An atomically thin sheet of orthorhombic MoSSe in Imm2, orthorhombic (2 layers) was studied in PBE+D3(BJ) (remark: doubtful), where its electron band mass equals 0.76 mₑ.
A neutral scandium-on-tantalum antisite in orthorhombic O₄ScTa in Cmmm, orthorhombic (under -1.6% of biaxial strain in the (001) plane ({001} on the underlying tetragonal axes), 24-atom cell, from the pure elements) was studied in GGA-PBEsol, where its formation enthalpy equals 3.35 eV.